Computed values

crystal  space group  theory  calculated band gap [eV]
PSe2Y3  P-3m1, no. 164  r2SCAN+D3(BJ)  0.00